{"compound": "Mo self-diffusion along the Σ7 (321)[-111] symmetric tilt grain boundary in bcc Mo", "method": "DFT (PBEsol)", "remark": "the same calculation in r2SCAN missed its lab check", "formation energy of the Mo vacancy [eV]": 1.61, "formation energy of the Mo self-interstitial [eV]": 1.70}
{"compound": "Mo self-diffusion along the coincidence interface of Mo(001) with TiN(001)", "system": "8:9 surface unit cells, twist angle 45°, in-plane strain in TiN of -0.7% and -0.7%", "method": "DFT (PBEsol)", "remark": "the same calculation in r2SCAN missed its lab check; an idealized interface", "formation energy of the Mo vacancy [eV]": 0.47, "formation energy of the Mo self-interstitial [eV]": 1.70}
{"compound": "Mo self-diffusion along the coincidence interface of Mo(110) with Si-terminated 3C-SiC(111)", "system": "6:5 surface unit cells, twist angle 19.5°, in-plane strain in SiC of 2.3% and 0.2%", "method": "RPBE", "remark": "the same calculation in r2SCAN missed its lab check; an idealized interface", "formation energy of the Mo vacancy [eV]": 1.03, "formation energy of the Mo self-interstitial [eV]": 1.86}